DFT results

Task: estimate the r2SCAN+rVV10 result for a surface W atom (bonded to 10 W, and to Cl of the adsorbate; level with the adsorbate-free surface's top heavy atom; one of 4 alike) beside reacted SiH2Cl2 (split into SiH2 (on W) and 2 × Cl (on W)) on bare W(110) (coverage 0.88 per nm²) (remark: other products may be lower).
Answer: shortest bond length W-W 2.65 Å, longest bond length W-W 3.14 Å and bond length W-Cl (to the adsorbate) 2.52 Å